Calculated properties

| formula | space group | functional | volume [Å³ per atom] |
|---|---|---|---|
| BaYb(CN2)Cl2 | Cm | DFT-r2SCAN | 21.4 |
| CsCu2F4 | C2/c | r2SCAN+U | 16.9 |